First-principles data

Calculations on Ti$_5$ON$_3$ (space group No. 160) with DFT-r2SCAN yield a formation energy of -1.9 eV per atom.
With DFT-r2SCAN, we obtain for HfZrO4 (space group C2/m) a formation energy of -3.7 eV per atom.